HgSnS (mercury tin sulfide) [P2_1/m, no. 11] by PBEsol+D3(BJ) → calculated band gap 0.00 eV
YAu2Al2 intermetallic [I4/mmm, no. 139] by HSE06 → calculated band gap 0.00 eV
SnS (tin sulfide) [I4/m, no. 87], (110)-oriented surface, 11.8 Å film by HSE06 → calculated band gap 1.96 eV [measured: bulk SnS (Pnma): band gap 1.09 eV (300 K, indirect)]
InAl3P4 [Pmm2] by evGW0@r2SCAN → calculated band gap 2.31 eV
PbClBr [Pnma, no. 62] by HISS → calculated band gap 4.77 eV
NbS2Br2 [C2/m, no. 12] by HSE06+D3 → calculated band gap 2.45 eV
AgZnGaTe3 [Cm], (010) surface, 8.7 Å film by r2SCAN → calculated band gap 1.67 eV
Sc8Te [P-62m], (10-10) surface, 7.2 Å film by HSE03 → calculated band gap 0.00 eV
MgY2 intermetallic [Cmcm, no. 63], (001)-oriented surface, 13.5 Å film by HSE06 → calculated band gap 0.00 eV
BeCd2SeTe2 [Imm2, no. 44], (010)-oriented surface, 8.5 Å film by HSEsol → calculated band gap 1.96 eV
MnPt2Al intermetallic, slab cut parallel to the (110) plane, about 12 Å thick, with In for the outermost Al by HSE06 → calculated band gap 0.00 eV
BaSrCl4 (barium strontium chloride) [R-3m, no. 166], (11-20)-oriented surface, 10.0 Å film by BLYP → calculated band gap 4.69 eV